- (110)-oriented MgY3Ir2 surface (space group P4/mmm, no. 123), 9.8-Å-thick slab: HSE06 (remark: doubtful: it includes the strain energy of another functional's geometry) surface formation energy 1.14 J m-2
- Mn23C6 (space group Fm-3m), Ge substituting for C, 1 in 6: PBEsol (remark: doubtful) electronic DOS in a window of about ±0.4 eV centered on the Fermi energy 1.127 states/eV per atom, electron spin polarization in an energy window around EF 5.37 %, net spin magnetisation per cell 9.242 μ_B, maximum local spin moment 1.810 μ_B
- Mo3VS6Se2 (space group Imm2, no. 44), As on the Se site, 1 of 4 replaced: r2SCAN-L (remark: doubtful: it includes the strain energy of another functional's geometry) substitutional energy 1.59 eV
- GaBP2 (space group P3m1), (11-20) surface, 7.0 Å film: r2SCAN EA 4.15 eV